First-principles data

rev-vdW-DF2 predicts that Fe$_2$BiNbO$_6$ (iron bismuth niobium oxide) (space group R3) has a maximum site-projected spin moment of 3.566 Bohr magnetons. PET-OMat-S (machine-learned potential) gives Hf$_3$Cu intermetallic (space group Pm-3m) a ΔH$_f$ of 0.09 eV per atom. optB88-vdW predicts that VCuSn$_2$ intermetallic (space group P4/mmm) (remark: not the ground state; doubtful) has a DOS near E$_F$ (about ±0.2 eV) of 0.910 states/eV per atom, an average electron speed at the Fermi level of 3.744 10⁵ m/s, a polycrystalline shear modulus in the Voigt-Reuss-Hill approximation of 20.56 GPa, a Hill-averaged Young's modulus of 57.64 GPa, a c$_{11}$ of 134.7 GPa and a c$_{12}$ of 63.63 GPa. DFT-PBEsol predicts that MoRu$_6$Co intermetallic (space group Cmm2) (-0.8% uniaxial deformation along [010]) has a mean atomic volume of 13.1 Å^3/atom. rev-vdW-DF2+U+SOC predicts that ScAuPd$_4$ intermetallic (space group F-43m) (in the ErAuPd$_4$ lattice) has a theoretical VBM–CBM gap of 0.00 eV. HSE06+D3 predicts that O1-nickel dioxide (space group P-3m1) (-0.8% uniaxial deformation along [1-100]) has a theoretical lowest direct bandgap of 2.883 eV, an elastic strain energy of 0.785 meV atom⁻¹ and a uniaxial stress (+ tensile, − compressive) of -3.043 GPa. vdW-DF-cx predicts that LuCu$_2$O$_4$ (lutetium copper oxide) (space group I4$_1$/a) has a DOS near E$_F$ (about ±0.4 eV) of 0.487 states/eV per atom and a maximum site-projected spin moment of 0.000 Bohr magnetons. DFT-PBEsol gives ordered Mg$_{0.4}$Zn$_{0.6}$S (space group Imm2) (-0.5% uniaxial deformation along [010]) a theoretical VBM–CBM gap of 2.45 eV. GW (G0W0 from HSE06) predicts that MgCd$_5$STe$_5$ (space group Pmm2) has a theoretical VBM–CBM gap of 2.02 eV. DFT-r2SCAN predicts that B$_4$NP$_2$As (space group Pm) has a softest optical mode frequency at q = 0 (negative if unstable) of 155.0 1/cm. r2SCAN+D3(BJ) predicts that SSeTe2Ti2 (space group R3m, rhombohedral) (on the lattice of Mo2SSeTe2) has a DOS near E$_F$ (about ±0.2 eV) of 0.588 states/eV per atom. PET-OMAD-S (machine-learned potential) predicts that Nb2GaC MAX phase (space group P63/mmc) (+1% uniaxial strain along [0001], other dimensions held) has an elastic strain energy of 1.167 meV atom⁻¹ and a uniaxial stress (+ tensile, − compressive) of 2.643 GPa. DFT-HSE06 gives AgSbSe (space group Pnma) (+1.6% uniaxial deformation along [001]) a theoretical lowest direct bandgap of 0.677 eV. DFT-PBEsol predicts that C$_7$Si (space group P-4m2) has a mean atomic volume of 6.7 Å^3/atom. DFT-PBEsol predicts that Ga$_5$Al$_2$Sb$_7$ (gallium aluminum antimonide) (space group I-4m2) (-2.4% uniaxial deformation along [001]) has an elastic strain energy of 2.933 meV atom⁻¹ and a uniaxial stress (+ tensile, − compressive) of -1.284 GPa. DFT-HSE06 predicts that NaCuSe (sodium copper selenide) (space group Cmme) has a theoretical VBM–CBM gap of 2.90 eV. rev-vdW-DF2 predicts that SnSeS (space group P-4m2) has a c$_{44}$ of 11.77 GPa and a Poisson's ratio (Voigt–Reuss–Hill average) of 0.302. B3LYP gives Cu2CdSiS3Te (space group Cm) a theoretical lowest direct bandgap of 2.171 eV. LAK predicts that As2S2Se (space group R3m) (+1% biaxial strain in the (0001) plane) has an average electron effective mass of 0.19 m_e. DFT-PBEsol predicts that Sc$_5$TiRu$_8$In$_2$ intermetallic (space group P2/m) (remark: without LO-TO splitting) has a highest Γ-point phonon frequency of 294 1/cm. PET-OMat-S (machine-learned potential) gives BeHg$_2$SeTe$_2$ (space group P3m1) a softest optical mode frequency at q = 0 (negative if unstable) of 20.82 1/cm. OFR2 predicts that Zr$_2$CoNi$_3$Ge$_3$ (zirconium cobalt nickel germanide) (space group Amm2) (+2% (001) biaxial strain, out-of-plane dimension fixed) has a theoretical VBM–CBM gap of 0.00 eV. DFT-r2SCAN predicts that Bi$_2$SbS$_4$ (space group Imma) (-2% uniaxial deformation along [100]) has an a of 7.758 Å, a lattice constant b of 11.15 Å, a lattice parameter c of 8.573 Å, a ρ$_{calc}$ of 5.981 g/cm3, an average nearest-neighbour interatomic distance of 2.806 Å and a shortest Bi–neighbor distance in the first coordination shell of 2.791 Å. DFT-PBEsol predicts that K$_3$SiH$_7$ (space group P4/mbm) has a theoretical lowest direct bandgap of 2.942 eV.